DFT results

Task: estimate the r2SCAN result for an In atom (bonded to 6 O; 3.19 Å from the defect) at interstitial H (charge +1; as a hydroxyl; nearest metals In at 2.6 Å, In at 2.7 Å, In at 2.8 Å, Ga at 2.8 Å and Zn at 2.9 Å) in InGaZnO4 quenched into the amorphous state at 270 K ps⁻¹ (remark: not checked against measurements; a learned potential made the glass; includes a lasting rearrangement of the glass; without the cell's charged background, about 0.2 eV higher per unit of positive charge; with the core hole its sign may differ).
Answer: In 1s BE shift (initial state only) vs. mean In BE of the defect-free film -0.27 eV and initial-state In 1s core-level shift (CLS) from the same atom's binding energy in the pristine structure -0.09 eV

Q: What does r²SCAN+rVV10 give for atomic F adsorbed on α-cristobalite SiO2(101) with 4.9 single silanols per nm² (adsorbate density 0.61 nm^-2) (remark: this method missed its lab check; at best metastable, as a reacted form is lower in r2SCAN+rVV10; a bond of the surface opens)?
A: The E_slab+ads − E_slab − E_ads,free is -1.15 eV and the E(adsorbate/surface) − E(surface) − ½E(F2) is -0.29 eV.